First-principles data

According to PET-OMAD-S (machine-learned potential), intermetallic V2In [I4/mmm] has a ΔEf of 0.05 eV per atom. At the DFT-PBEsol level, BaRhCl6 [R-3m] shows a ΔEf of -1.31 eV per atom. According to DFT-PBEsol, sodium silver niobium oxide (Na2AgNbO4) [I-42m] has a ΔEf of -1.84 eV per atom. At the BLYP+D3(BJ) level, Al1 Ga1 N1 P1 [Pmc2_1] (remark: doubtful: it includes the strain energy of another functional's geometry) shows a ΔEf of -0.80 eV per atom. At the DFT-r2SCAN level, rubidium silver rhodium fluoride (RbAg2RhF6) [R-3] shows a ΔEf of -1.81 eV per atom. According to PET-OMat-S (machine-learned potential), intermetallic Sc5Co4Ni [P4/mmm] has a ΔEf of -0.39 eV per atom. According to DFT-PBEsol, Al1 As1 P1 Sc1 [P-4m2] has a ΔEf of -0.62 eV per atom. According to optB88-vdW, Fe2Pt2Al [C2/m] (remark: doubtful: it includes the strain energy of another functional's geometry) has a ΔEf of -0.41 eV per atom. According to SevenNet-0+D3(BJ) (machine-learned potential), Bi1 Cl1 Se1 [P2_1/m] has a ΔEf of -0.77 eV per atom. According to SevenNet-0+D3(BJ) (machine-learned potential), ordered ScAl0.75In0.25O3 [P-1] has a ΔEf of -3.16 eV per atom. At the r2SCAN+rVV10 level, strontium lanthanum ruthenium oxide (Sr2LaRu3O9) [P-3m1] (remark: doubtful: it includes the strain energy of another functional's geometry) shows a ΔEf of -2.19 eV per atom. At the DFT-r2SCAN level, CdAl4P4S [R3m] shows a ΔEf of -0.76 eV per atom.